Computed values

Task: estimate the r²SCAN result for an O vacancy with added Se near the interface of amorphous SiO2 on amorphous InGaZnO4 (model 2) (1.2 Å into the amorphous InGaZnO4 from interface 1) (remark: one site in one model; the defect moves or rebonds away from this site; a nearby site is lower; a lower structure may be missing; not checked against measurements).
Answer: binding energy Eb referenced to an isolated Se atom, positive for a bound state, for the Fermi level at the conduction band minimum of amorphous InGaZnO4 3.85 eV

Q: What does r²SCAN give for defect complex of an oxygen vacancy and an added selenium atom near the a-Al2O3/a-InGaZnO4 heterointerface (0.6 Å into the a-Al2O3 from interface 1) (remark: one site in one model; a lower structure may be missing; includes a wider rearrangement of the stack; not checked against measurements)?
A: The energy released on binding a free Se atom, with the defect in charge state +2 both before and after is 0.22 eV and the binding energy Eb referenced to an isolated Se atom, positive for a bound state, for the Fermi level at the conduction band minimum of amorphous InGaZnO4 is 0.55 eV.